Calculated properties

Nb4N3 (I4/mmm), vacancy-mediated migration of In, Nb-substitutional, in a pair with V_Nb, rich limits at Δμi = 0 or zero vacancy formation energy, whichever is reached first, without other compounds
functional: RPBE on r2SCAN geometries
remark: the same calculation in r2SCAN missed its lab check; diffusion in real samples may be far faster
activation energy for diffusion including vacancy formation in the niobium-rich limit: 4.44 eV
activation energy for diffusion including vacancy formation in the nitrogen-rich limit: 3.07 eV

rutile germania, Ca diffusing interstitially, path: the lowest for long-range travel along one line, charge +2
functional: DFT (PBEsol)
remark: a rival form or path lies close; not checked against measurements
ΔP_min, lowest principal value of the transition-state elastic dipole tensor less the orientational average of the ground-state one (P > 0 for expansion): -18.3 eV
intermediate principal component of the activation elastic dipole, saddle point minus orientation-averaged ground state (positive if it expands the crystal): 0.7 eV
largest principal value of the saddle-point elastic dipole tensor relative to the orientationally averaged ground-state dipole tensor (positive for lattice expansion): 11.2 eV

interstitial Ti atom in a-SiOₓ (x = 1.5), charge state q = +2, lowest-energy site per supercell, averaged over supercells
functional: r2SCAN meta-GGA
remark: the glass is a bond-switching model
total spin moment of the cell: 2 μB

molybdenum (Im-3m), periodically ordered alloy containing 1 Ta_Mo per 16 Mo lattice sites, charge-neutral Mo15Ta cell with Pm-3m symmetry, uniaxial tensile loading along [100], all other stress components relaxed to zero
functional: RPBE
true tensile stress at 15% strain: 26.2 GPa

clean ruthenium (10-10) surface, ordered monolayer of the phosphonic acid C4H11O3P (R-PO(OH)2 → RPO3H* + ½ H2, R = butyl), molecular coverage 3.49 nm⁻², 2 per periodic cell
functional: r2SCAN+rVV10 on rev-vdW-DF2 geometries
remark: this kind of calculation missed its lab check; such changes were mostly too negative
work-function modification Δϕ due to the coating: -1.32 eV

rhombohedral bismuth(III) selenide (R-3m), Ta_Bi
functional: r2SCAN+rVV10 with HSE06 band edges + a hydrogenic model with r2SCAN's band mass
remark: spin-orbit coupling matters here, and is left out; less sure for a partly filled d or f shell; this method missed its lab check
(2+/+) defect level above the top of the valence band: 0.80 eV
(2+/+) defect level below the bottom of the conduction band: 0.00 eV
(+/0) defect level above the top of the valence band: 0.81 eV
(+/0) defect level below the bottom of the conduction band: 0.00 eV

β-silicon nitride, (Ge_Si–C_Si) defect complex, charge -1, spin 1/2, about C1 symmetry, nucleus: Si with 4 N at 1.72 to 1.74 Å, 2.49 Å from the atom with the most spin
functional: DD-PBE0 on HSE06 geometries
integrated spin magnetization in the atom's Voronoi volume: 0.034 electrons

amorphous In-Ga-Zn oxide (In:Ga:Zn = 2:1:2), In atom (neighbours O at 2.07, 2.16, 2.21 and 2.52 Å; H at 1.76 Å; nearest metal Ga at 3.08 Å; 1.76 Å from the defect) at an O vacancy holding one H (charge +1; as H on metal; the missing O was bonded to 2 In and 1 Zn; nearest metals In at 2.1 Å, Zn at 2.5 Å, Zn at 2.6 Å, In at 2.7 Å and Zn at 3.2 Å)
functional: LAK on r2SCAN geometries
remark: such values missed their lab check, which had only other elements; a learned potential made the glass
¹¹⁵In quadrupole coupling C_Q (eQV_zz/h): -383 MHz
electric field gradient asymmetry parameter: 0.16

Si3H8* → SiH3SiH2* + SiH3* on CH2CHCH2-precovered (1.7 nm⁻²) Ni/Si-terminated NiSi(111), simulation cell of 1.16 nm² in the surface plane
functional: optB88-vdW//rev-vdW-DF2
remark: the same calculation in rev-vdW-DF2 missed its lab check on clean surfaces' barriers; getting through the layer probably has a higher barrier; the saddle is mainly another motion than the bond's breaking
activation energy (Ea) relative to the adsorbed reactant state: 0.48 eV
Ea,rev (from separately adsorbed products): 1.74 eV
TS energy vs. gas-phase reactant: -0.28 eV
change in apparent activation energy relative to the clean surface, both measured from the gas phase: -0.42 eV

hydrogen-covered InN(000-1), reaction CH3(g) + H* → CH4(g) (abstraction by a radical) at a surface N atom, 0.75 ML H coverage, 1.30 nm² surface cell
functional: transition-state theory on r2SCAN+rVV10
remark: this method missed its lab check on barriers
log10 of the reaction rate per free site in s⁻¹ from the gas at 1 Torr and 400 °C: 2.2
log10 of the reaction rate per free site in s⁻¹ from the gas at 1 Torr and 550 °C: 2.5
log10 of the reaction rate per free site in s⁻¹ from the gas at 1 Torr and 700 °C: 2.8

cobalt (P6_3/mmc), S bound to a monovacancy, FM spin configuration
functional: RPBE
remark: not checked against measurements
log₁₀(N_vac/N_host) for a trapped S fraction of 0.5 at T = 100 °C: -48.2
log₁₀(N_vac/N_host) for a trapped S fraction of 0.5 at T = 400 °C: -27.3
log₁₀(N_vac/N_host) for a trapped S fraction of 0.5 at T = 800 °C: -17.6

Ga2O3 in the amorphous phase, Ga atom (bonded to 5 O; 3.77 Å from the defect) at an O vacancy (charge 0; the missing O was bonded to 3 Ga; nearest metals Ga at 1.6 Å, Ga at 1.6 Å, Ga at 2.7 Å, Ga at 3.1 Å and Ga at 3.6 Å)
functional: r2SCAN meta-GGA
remark: not checked against measurements; a learned potential made the glass; with the core hole its sign may differ
initial-state gallium 1s core-electron binding energy minus its mean value in the film without defects: -0.14 eV
Ga 1s BE shift (initial state only, same atom, defective minus pristine): 0.05 eV

AlH(CH3)F(a) → AlHF(a) + CH3(a), RuAl(110), Al/Ru termination
functional: RPBE//rev-vdW-DF2
remark: only an estimate, as no saddle converged
activation energy (Ea) relative to the adsorbed reactant state: 0.15 eV
TS energy vs. gas-phase reactant: -1.93 eV

Ni2Al3 (P-3m1), vacancy-mediated migration of Sn, substitutional on the Al site, paired with V_Al
functional: r2SCAN meta-GGA
remark: in the lowest pair an atom of Ni has filled the Al vacancy and left its own site empty
Bader charge of Sn in the lowest-energy configuration: -0.08 e
local magnetic moment on Sn in the most stable configuration: 0 μB
ground-state relaxation volume: -2.4 Å^3
shortest Sn–Ni interatomic distance in the most stable configuration: 2.56 Å
shortest Sn–Al interatomic distance in the most stable configuration: 2.82 Å

LuPdGe (Imm2), r²SCAN geometry, a < c < b setting
functional: r2SCAN + spin-orbit coupling
ballistic conductance per unit area across the (111) plane: 0.370 ×10¹⁵ S/m²

O vacancy with added 2 H near the interface of SiO2 on the polar faces of 4H-SiC (model 3), 0.8 Å into the amorphous SiO2 from interface 1, the Si face (0001) of 4H-SiC against SiO2
functional: HSE06 hybrid DFT
remark: one site in one model; shallow levels aren't counted
trap charge state in equilibrium with EF at Ev of 4H-SiC: 2 e
thermodynamically stable charge state with the Fermi level at the 4H-SiC CBM: 0.00 e

monolayer boron phosphide on a polar monolayer of CuInP2Se6, 2×2 on 1×1 cells, the polar layer strained to fit, the polar layer's dipole towards boron phosphide, which lies on its side with the Cu
functional: rev-vdW-DF2
remark: not checked against measurements
valence band offset (boron phosphide's edge minus the polar layer's): 0.130 eV
valence band edge of boron phosphide relative to the vacuum below the polar layer: -5.751 eV
conduction band offset (boron phosphide's edge minus the polar layer's): 0.046 eV
conduction band edge of boron phosphide relative to the vacuum below the polar layer: -4.893 eV

amorphous phase of InGaZnO4 (3 K/ps quench), O atom (bonded to 1 In, 1 Ga and 2 Zn at 1.80 to 2.16 Å), pristine structure from quench run 6
functional: r2SCAN with semicore states
remark: such values missed their lab check; a learned potential made the glass
¹⁷O quadrupolar coupling constant C_Q: -2.29 MHz

gaseous Co(EtCp)F, name: (ethylcyclopentadienyl)fluorocobalt
functional: ωB97X-D3(BJ)
Hirshfeld charge of the cobalt atom: 0.39 e
sum of Hirshfeld atomic charges over the ethylcyclopentadienyl ligand: -0.03 e
Hirshfeld charge of the fluorine atom: -0.36 e
unpaired spin population on cobalt from Hirshfeld analysis: 2.60
summed Hirshfeld spin population over the EtCp ligand atoms: 0.29
unpaired spin population on fluorine from Hirshfeld analysis: 0.11

sphalerite-type GaN with Nd occupying 25% of the cation sublattice, zero external stress, random alloy modelled by one Ga36Nd12N48 SQS
functional: r2SCAN meta-GGA
remark: not checked against measurements
lattice constant a: 4.734 Å

amorphous ternary oxide containing indium and zinc in a mole ratio of 1 to 1, O atom (bonded to 2 In and 2 Zn; 3.03 Å from the defect) at interstitial H (charge +1; as a hydroxyl; nearest metals Zn at 2.3 Å, Zn at 2.3 Å, Zn at 2.6 Å, In at 2.6 Å and In at 2.8 Å)
functional: r2SCAN meta-GGA
remark: not checked against measurements; a learned potential made the glass; without the cell's charged background, about 0.2 eV higher per unit of positive charge; with the core hole its sign may differ
initial-state oxygen 1s core-electron binding energy minus its mean value in the film without defects: 0.37 eV
O 1s BE shift (initial state only, same atom, defective minus pristine): -0.01 eV

aqueous cleavage of the Si-O bond of Si(C2H5)(OH)2-OSiH3 (a cluster model of a low-k film or a silane's monolayer) by H3PO4, 3 additional explicit water molecules, 1 M etchant, associative mechanism
functional: LC-ωPBE-D3(BJ)/SMD//B3LYP-D4
remark: this method missed its lab check
Gibbs free energy of the product complex relative to the separated reactants at 25 °C: 24.0 kJ mol⁻¹

amorphous phase of In-Ga-Zn-O with 1:3:2 cation stoichiometry, In atom (with a share of the trapped electrons; neighbours O at 2.08, 2.16, 2.24 and 2.33 Å; nearest metal In at 2.91 Å; 1.9 Å from the defect) at an O vacancy with one H 2.5 Å away (charge -1; as H on metal; the missing O was bonded to 2 In, 1 Ga and 1 Zn; the metals nearest to the vacant site are In at 1.8 Å, In at 1.9 Å, Ga at 2.3 Å, Zn at 2.5 Å and Zn at 3.7 Å)
functional: HSE06 on r2SCAN geometries
remark: such values missed their lab check, which had only other elements; a learned potential made the glass; metals trap two of the electrons, and in HSE06 such forms are almost never as stable as charge +1
¹¹⁵In quadrupole coupling C_Q (eQV_zz/h): -238 MHz
electric field gradient asymmetry parameter: 0.71

low-cristobalite SiO2(101) (single-silanol coverage: 4.9 nm⁻²), band of the rock of CH3 bonded to Si (the highest in wavenumber of 3 such; 3 modes per cell) at the reacting site before the step O-SiMe3* + ZrCl4 → O-ZrCl3* + SiMe3Cl (earlier: SiMe3(NMe2) binds at O-H and loses NMe2 as HNMe2), lateral cell size 1.6 nm²
functional: r2SCAN+rVV10
remark: not checked against measurements
out-of-plane IR intensity per cell: 25 km/mol